Computed values

Si–Ge bond cleavage in Si(GeH₃)(OH)₂-GeH₃ (a cluster model of SiGe) by HF₂⁻ in aqueous solution, 1 M etchant, 4 more waters treated explicitly, associative channel
functional: ωB97M-V/C-PCM//B3LYP-D4
remark: this method missed its lab check
Gibbs energy of the product complex relative to the separated reactants (25 °C): -84.1 kJ/mol

Si (elemental silicon), Cu interstitial complexed with Ge at a substitutional site, charge 0, spin 1/2, about C2v symmetry, nucleus: Si with 4 Si at 2.35 to 2.39 Å and 1 Cu at 2.42 Å, 2.42 Å from the atom with the most spin, mean of 2 alike
functional: HSE06
remark: probably depends on the cell's size; the isotropic part lacks core polarization
isotropic ²⁹Si hyperfine coupling a: -28.9 MHz
axial ²⁹Si hyperfine coupling b (A∥ = a + 2b): 0.41 MHz

the reaction HCOOH* → CHOH* + O* on Ru(0001) precovered with 1.3 (Cp) per nm², 1.59 nm² cell
functional: r2SCAN+rVV10//rev-vdW-DF2
remark: not checked against measurements; an adsorbed state may be short-lived
reaction energy (each species adsorbed separately): -0.70 eV

amorphous SiO2 with 4.1 OH per nm², band of the Si-O stretch of OH bonded to Si (the lower in wavenumber of 2 such; one mode per cell) at the reacting site before the step O-H* + O-Ru(EtCp)* → (O)2Ru* + EtCpH (earlier: Ru(EtCp)(dmpd) binds at O-H and loses dmpd as Hdmpd; dmpd = 2,4-dimethylpentadienyl), 1.5 nm² cell
functional: PBEsol
remark: not checked against measurements; one small patch, and a learned potential made the glass; rough, from few k-points
infrared intensity (per cell, summed over both in-plane directions): 190 km/mol

pristine (111) facet of Ir, ordered monolayer of the phosphonic acid C11H25O3P (R-PO(OH)2 → RPO3H* + ½ H2, R = undecyl), molecules packed at 3.93 per nm², 1 to a cell
functional: r2SCAN+rVV10 on rev-vdW-DF2 geometries
remark: not checked against measurements
work function of the uncoated surface: 5.63 eV

orthorhombic TiSi (titanium monosilicide) (Pnma), vacancy-assisted Au migration, Si-site substitution plus Si vacancy, b < c < a cell convention
functional: RPBE on r2SCAN geometries
remark: the same calculation in r2SCAN missed its lab check
activation energy of diffusion at a fixed vacancy concentration: 2.77 eV

non-crystalline InGaZnO₄ formed by cooling at 3 kelvin per picosecond, In atom (bonded to 6 O; 2.72 Å from the defect) at interstitial H (charge -1; as a hydroxyl; nearest metals Zn at 2.5 Å, In at 2.6 Å, In at 2.7 Å, In at 2.7 Å and In at 2.7 Å)
functional: r²SCAN
remark: not checked against measurements; a learned potential made the glass; metals trap two of the electrons, and in HSE06 such forms are almost never as stable as charge +1; includes a lasting rearrangement of the glass; without the cell's charged background, about 0.2 eV higher per unit of positive charge; with the core hole its sign may differ
initial-state In 1s binding-energy shift (relative to its element's mean in the defect-free film): 0.39 eV
initial-state In 1s binding-energy shift (relative to the same atom without the defect): 0.02 eV

hydroxylated monoclinic ZrO2(-111), with 2.3 terminal OH, 2.3 bridging OH and 2.3 H2O per nm², reaction O-H* + Si2Cl6 → O-Si(SiCl3)Cl2* + HCl (first ligand exchange; SiCl3 = trichlorosilyl), 1.33 nm² cell
functional: r2SCAN+rVV10
remark: other bonds change too
length of the new Si-O bond in the product: 1.58 Å

substitutional Ga on the Si site near the interface of SiO₂ on the polar faces of GaN, 3.5 Å into amorphous SiO₂ from interface 1 (Ga face, (0001), of GaN), site bonded to 4 O
functional: HISS
remark: one site in one model; shallow levels aren't counted
stable charge with the Fermi level at the VBM of GaN: 0.00 e
stable charge with the Fermi level at the CBM of GaN: -1 e

a-Si₃N₄ with 4.3 NH₂/nm² and 4.3 NH/nm², C atom (in C5HF6O2, which has no bond to the surface; bonded to O and 2 C; one of 2 alike) of reacted hexafluoroacetylacetone (enol) (split into C5HF6O2 (with no bond to the surface) and H (on N)), adsorbed at an areal density of 0.86/nm²
functional: HSE06 ΔSCF on r2SCAN+rVV10 geometries
remark: not checked against measurements; one small patch, and a learned potential made the glass; the surface is metastable, as it has a lower form; other products may be lower; less sure, as electrons probably drifted into a level that the hole pulls down
core-level C 1s binding-energy shift (relative to C bonded to O and 2 C in gaseous Hhfac, a mean over 2 such atoms): -3.21 eV

aqueous conversion of [SrBr(H2O)7]⁺ (square antiprismatic, singlet) to [SrBr(H2O)6]⁺ (pentagonal bipyramidal, singlet), stoichiometry completed with H₂O(l)
functional: ωB97M-V/SMD//B3LYP-D4 with 12 explicit outer waters and a learned potential's vibrations
remark: not checked against measurements; unsure by about 10 kJ/mol
standard Gibbs energy change at 25 °C: 0.0 kJ/mol

gaseous IrOBr3, name: tribromooxoiridium
functional: binary-encounter-Bethe (BEB) theory on G0W0 levels//ωB97X-D3(BJ)
remark: not checked against measurements
total electron-impact ionization cross section at 70 eV: 19.4 Å²
total electron-impact ionization cross section at 100 eV: 18.6 Å²
total electron-impact ionization cross section at 200 eV: 14.5 Å²
total electron-impact ionization cross section at 500 eV: 8.41 Å²
total electron-impact ionization cross section at 1000 eV: 5.07 Å²